Simulation summary

Calculations on a neutral Si vacancy (site 3 of 3) in Ti₃Ta₂Si₃ [Ama2, orthorhombic] (32 atoms/cell) with PBEsol yield an average displacement of first-nearest-neighbor atoms away from the defect site of -0.007 angstrom and a maximum displacement of a host atom from its unrelaxed position of 0.163 angstrom. With HSE06@PBE, we obtain for the (112̄0) surface plane of lanthanum yttriate [P3m1, trigonal] (slab thickness = 5.7 Å) a calculated bandgap of 3.85 eV.